{"formula": "Pt2Si", "sg": "No. 139", "case": "missing silicon atom next to a nitrogen interstitial, in a hole beside the vacant site", "xc": "RPBE", "remark": "not checked against measurements", "formation energy relative to that of off-center N on Si's site [eV]": -0.58, "formation energy relative to the most stable N site in the extreme Pt-rich limit, where a native defect has zero formation energy [eV]": 0.00, "formation energy relative to the most stable N site in the extreme Si-rich limit, where a native defect has zero formation energy [eV]": 3.95, "defect formation energy relative to the lowest-energy N site, with chemical potentials halfway between their extremes [eV]": 1.87}
{"formula": "NiSi2", "sg": "No. 225", "case": "missing silicon atom next to a nitrogen interstitial, in a hole beside the vacant site", "xc": "r2SCAN", "remark": "not checked against measurements; the real crystal may never be dilute in its defects", "formation energy relative to that of off-center N on Si's site [eV]": -0.31, "formation energy relative to the most stable N site in the extreme Ni-rich limit, where a native defect has zero formation energy [eV]": 0.04, "formation energy relative to the most stable N site in the extreme Si-rich limit, where a native defect has zero formation energy [eV]": 1.98, "defect formation energy relative to the lowest-energy N site, with chemical potentials halfway between their extremes [eV]": 0.85}